Computed values

Task: estimate the DFT-r2SCAN result for V5Ge3 [I4/mcm] (face: (0 0 1)).
Answer: A({001})/A_total from the Wulff construction 3 %